Simulation summary

compound; symmetry; system; theory; remark; result
α-cristobalite SiO2(101) with 4.9 single silanols per nm²; -; "band of the bend of OH bonded to Mo (mixed with the torsion of OH bonded to Mo; the lower in wavenumber of 2 such; one mode per cell) at the reacting site after the step O-MoCl3(OH)* + H2O → O-MoCl2(OH)2* + HCl (earlier: MoCl5 binds at O-H and loses Cl as HCl, then H2O replaces the grafted group's Cl with OH, releasing HCl), 1.6 nm² cell"; r²SCAN+rVV10; "such values missed their lab check in r2SCAN+rVV10; the product may have lower forms"; "harmonic vibrational frequency 751 cm⁻¹; harmonic frequency ω of the deuterated analog (D for H) 556 cm⁻¹"
cadmium selenide CdSe; P6_3mc; F solute atom at an Se lattice site near the I2 SF on (0001), charge +1; PBEsol on r²SCAN geometries; not checked against measurements; "dopant segregation energy at the site closest to the fault plane, taken from the side of the polar fault with the lower dopant energy, negative values meaning segregation is favored 0.048 eV; minimum segregation energy over sites near the planar fault, for the side of the polar fault on which the defect has the lower energy, negative if bound to the fault 0.000 eV"
germanium (111) surface, fully hydrogen-terminated with one H per top Ge atom, after adsorbing 0.8 HF per nm²; -; 1.25 nm² cell; r²SCAN+rVV10; a rebuilt layer, which a real surface needn't reach; "mean net atomic charge (Bader) of added F with 1 Ge neighbors -0.73 e; mean F-Ge bond length for added F bonded to 1 Ge 1.774 Å"
gallium antimonide GaSb; F-43m; under a constant hydrostatic pressure of 4 GPa, in tension along [100], other stresses relaxed, stress and strain counted from the hydrostatic state; r2SCAN; -; "volumetric strain at a tensile strain of 1% 0.3 %; volumetric strain at a tensile strain of 2.5% 0.8 %; volumetric strain at a tensile strain of 5% 1.7 %; volumetric strain at a tensile strain of 7.5% 2.7 %; volumetric strain at a tensile strain of 10% 3.8 %; volumetric strain at a tensile strain of 12.5% 4.9 %"